Simulation summary

At the MGGAC level, the (10-11) facet of YZr3 [P6_3/mmc, No. 194] (t_film = 7.7 Å) shows a work function Φ of 3.42 eV.
At the SOGGA level, the (100) surface of Sr2CuGe2O7 [P-421m] (12.4 Å film) (remark: doubtful: the run may have ended in a false, metastable or unconverged electronic or spin state) shows a work function Φ of 4.33 eV.
At the r2SCAN level, the (11-20) surface of Rh4Co [R-3m] (5.3 Å film) shows a work function Φ of 4.54 eV.
According to r2SCAN, the (001) surface of MgSc6Ir5 [Immm] (6.9 Å film) has a work function Φ of 3.80 eV.